Computed values

| Compound | Symmetry | Functional | Result |
|---|---|---|---|
| Ca₂NbMoO₆ | P2₁/c, monoclinic | r2SCAN+U | ΔEf -3.02 eV per atom |
| RbMn(NO₂)₃ | R3, rhombohedral | r2SCAN+U | average Rb Bader charge 0.91 e; average Mn Bader charge 1.55 e; average N Bader charge 0.45 e; average O Bader charge -0.64 e |
| CaIr₄Ge₆ | I-42m, tetragonal | DFT (r2SCAN) | Ca-site Vzz 4.44 ×10²¹ V/m²; η of the EFG at Ca 0.00; magnitude of the Ca quadrupole coupling constant 4.38 MHz; highest Ca NQR frequency 0.938 MHz |
| Sc₂SnO₂ | I4/mmm, tetragonal | hybrid DFT (HSE06) | theoretical electronic band gap Eg with SOC included 0.00 eV |
| KTl₂TiBr₆ | P-1, triclinic | hybrid DFT (HSE06) | maximum magnitude of the atomic-sphere moment μ(Ti) 0.87 Bohr magnetons |
| CuInHfSeS₂ | Cmcm, orthorhombic | DFT (r2SCAN) | magnitude of the In quadrupole coupling constant 61.9 MHz; highest In NQR frequency 9.58 MHz; Hf-site Vzz 11.3 ×10²¹ V/m²; η of the EFG at Hf 0.04; magnitude of the Hf quadrupole coupling constant 919 MHz; highest Hf NQR frequency 197 MHz |
| V₂Pd₂C | R-3m, rhombohedral | DFT (r2SCAN) | DOS at EF 1.02 per eV per atom |
| monoclinic trinickel tetraselenide | - | DFT (r2SCAN) | normalized volume derivative of the magnetic moment, (V/M)(dM/dV) 2.27; bulk modulus B 79.1 GPa |